formula & space group & theory & remark & formation energy [eV/atom] \\
\hline
CsTlF$_2$ & Amm2 & PET-MAD-S 1.6 (machine-learned potential) & - & -2.35 \\
SrB2PbSe6 & R-3 & LAK & doubtful: it includes the strain energy of another functional's geometry & -0.50 \\